{"formula": "tetragonal TiVO4", "sg": "I-4m2", "case": "+2.4% biaxial strain in the (001) plane", "xc": "PBE", "out-of-plane strain ε_⊥ for the (001) orientation [%]": -3.331}
{"formula": "L10-ordered MnGa", "case": "no spin", "xc": "PBE", "DOS within ~0.4 eV of E_F [states/eV per atom]": 1.712}